First-principles data

When a sheet of GeP (C2/m) (2 layers) is calculated with PBE+D3(BJ), the electron effective mass is 0.33 m_0. When trigonal HfTiSn₂O₈ (P3m1) is calculated with r2SCAN meta-GGA (remark: doubtful), the electron effective mass is 8.06 m_0. When monoclinic Cs₅RbAu₂Ge₈ (Pm) is calculated with DFT-LDA, the electron effective mass is 1.07 m_0. We ran rVV10 on a 2D sheet of monoclinic ordered W₀.₅Mo₀.₅O₃ (Pm) (1 layer) and found that its electron effective mass is 0.53 m_0.